Calculated properties

Formula	Case	Method	Result
the gas-phase ligand exchange Pt(acac)2 + SiH2I2 → Pt(acac)I + SiH2IOC(CH3)(CHC(CH3)(O))	acac: acetylacetonate	ωB97X-D3(BJ)	entropy of activation at 298 K and 1 bar (singlet pathway, from separated reactants) -164.5 J/(mol K); zero-point vibrational energy contribution to the enthalpy of activation from separated reactants along the singlet path -2.8 kJ mol⁻¹
reaction of Mo(OH)2Cl2 with H2O to form Mo(OH)3Cl and HCl in the gas phase	-	ωB97X-D3(BJ)	entropy of activation at 298 K and 1 bar relative to the separated reactants on the triplet path -159.9 J/(mol K); ZPE(TS) − ZPE(separated reactants) for the triplet channel -3.6 kJ mol⁻¹
the gas-phase protolysis Ir(cod)Cp + HCOOH → Ir(HCOO)(cod) + CpH	cod: 1,5-cyclooctadiene	ωB97X-D3(BJ)	entropy of activation at 298 K and 1 bar (singlet pathway, from separated reactants) -183.9 J/(mol K); zero-point vibrational energy contribution to the enthalpy of activation from separated reactants along the singlet path -9.7 kJ mol⁻¹
gas-phase silylation ScCp2Cl + Si2H6 → Sc(SiH3)Cp2 + SiH3Cl	-	ωB97X-D3(BJ)	entropy of activation at 298 K and 1 bar (singlet pathway, from separated reactants) -202.1 J/(mol K); zero-point vibrational energy contribution to the enthalpy of activation from separated reactants along the singlet path 8.6 kJ mol⁻¹